At the r2SCAN+D4+SOC level, Ga2Al3N4P in R3m, no. 160 shows a density of states N(E) averaged over approximately E_F ± 0.4 eV of 0.065 states/eV per atom.

At the WC level, SrRhSn in P4/nmm, no. 129 shows a density of states N(E) averaged over approximately E_F ± 0.2 eV of 0.827 states/eV per atom.